Calculated properties

PBE0@PBE gives Cd2SeTe (R3m) a calculated widest band gap in the vicinity of the Fermi level of 1.725 eV and a calculated gap between the highest occupied and lowest unoccupied levels of 1.725 eV. GGA-PBE predicts that PbSrHf2O6 (P4/mmm) has a lattice parameter a of 4.156 angstrom, a c of 8.315 angstrom, a mass per unit volume of 8.646 g/cm3, a ⟨dNN⟩ of 2.246 angstrom and a mean bond length at the Pb site for 12-fold coordination of 2.962 angstrom. GGA-PBEsol predicts that Ag3Cd (0001) (P6_3/mmc) (slab thickness = 4.7 Å) has a WF of 4.56 eV. GGA-PBEsol gives LiBiHf2O6 (R3) a lattice parameter a of 5.580 angstrom and a c of 14.20 angstrom.